[DFT (LDA)] PbZnNCl (No. 156), under biaxial strain of +3% in the (0001) plane: mh* (harmonic average over directions) = 1.217 m_e